DFT results

compound	space group	system	method	remark	magnetic moment [μB/atom]
lanthanum chromium selenide (LaCr$_4$Se$_8$)	R-3m	ferromagnetic (10-10) planes stacked antiferromagnetically	HSEsol	-	0.03
niobium cobalt silicide (NbCo$_3$Si$_2$)	P4/mmm	same cell size and shape as NbCo$_3$Al$_2$	LDA	doubtful: the smearing may have much effect on the result	0.00
Ti8Co3Cu5	P4mm	-	HSE06	-	0.29
lanthanum cobalt germanide (LaCoGe)	P4/nmm	ferromagnetic (110) planes stacked antiferromagnetically	r2SCAN	-	0.00
neptunium palladium silicide (NpPd$_2$Si$_2$)	I4/mmm	+3.6% isotropic strain within the (110) plane	HSE06	not the ground state	0.85
hafnium tantalum titanium oxide (HfTa$_2$TiO$_8$)	P2/m	-	vdW-DF2	-	0.11
Ta$_3$MnFe$_2$ intermetallic	P4/mmm	-	optB88-vdW	doubtful	0.28
FeCoSi	P3m1	-	HSE06	-	1.05
praseodymium aluminum hydride (PrAlH$_6$)	R-3m	-	HSE06	-	0.25
CuAgIrBr6	R3	+1.2% biaxial strain in the (0001) plane	LDA	doubtful: the smearing may have much effect on the result	0.06
CoAgCu$_3$ intermetallic	R3m	-3% isotropic strain within the (0001) plane	PBEsol	-	0.29
CuAlF5	Immm	-	r2SCAN	-	0.14